Calculated properties

Ge2O6TaTi (space group Fm-3m); PET-OMAD-S (machine-learned potential); volume 12 Å³ per atom
CGeSn2 (space group Pmm2); DFT (PBE); volume 23 Å³ per atom
ordered Si0.5Ge0.5 (space group Cm), (010) in-plane biaxial strain of -0.8%; MACE-MPA-0 (machine-learned potential); volume 22 Å³ per atom
MnNi5Pt6 (space group P4/mmm), (001) in-plane biaxial strain of -1%; DFT (PBE); volume 14 Å³ per atom